ErZrBi in P4/nmm, at 1.5 GPa / DFT-PBEsol / volume: 25.8 Å3/atom
Mg3LuAl2N3O3 in No. 12 / AM05 / effective mass of electrons: 0.27 m_0